Simulation summary

Calculations on hexagonal La3InSiTe7 [No. 173] with r²SCAN yield an energy of formation of -1.20 eV/atom. Calculations on monoclinic platinum telluride (PtTe5) [No. 12] with r²SCAN+rVV10 yield an energy of formation of -0.15 eV/atom.